Q: What does r2SCAN give for NbMgYBaO6 (P1)?
A: The centre of the most intense infrared absorption band is 283 cm-1, the intensity of the strongest IR band is 1420 km/mol, the IR intensity summed over all modes is 10028 km/mol and the ω_LO,max is 760 cm-1.

Task: estimate the r2SCAN+U result for CoCsF3 (C2/m) (remark: without LO-TO splitting).
Answer: maximum zone-center phonon frequency (no LO-TO splitting) 470 cm-1

Task: estimate the r2SCAN result for IrSi3P2 (P1).
Answer: total (electronic + ionic) dielectric constant 18.0

Task: estimate the r2SCAN+U result for orthorhombic bismuth iron oxide.
Answer: per cent change in a-axis length for a unit-cell volume change of 1 per cent 0.35, percent change in lattice parameter b per 1% change in volume 0.34 and per cent change in c-axis length for a unit-cell volume change of 1 per cent 0.31